Q: What does TASK give for interstitial H near the interface of amorphous Al2O3 on bixbyite In2O3(001) (2.6 Å into the bixbyite In2O3 from interface 2, bonded to 1 O at charge +1, bonded to 1 Al + 1 In at charge -1) (remark: one site in one model; one charge is only metastable; the same calculation in HSE06 missed its lab check)?
A: The ε(+1/0) above E_V of bixbyite In2O3 is 4.95 eV.